DFT results

* GaTiSi [Cmcm], [010] axis strained uniaxially by -0.8%: GGA-PBEsol atomic volume 14.6 A^3/atom
* Al3As2N [Cmc21]: r²SCAN atomic volume 17.6 A^3/atom
* Mg4CsPAs2 [P4/mmm]: vdW-DF3-opt1 atomic volume 25.6 A^3/atom
* SrGe2Br6 [C2/m]: rVV10 atomic volume 32.2 A^3/atom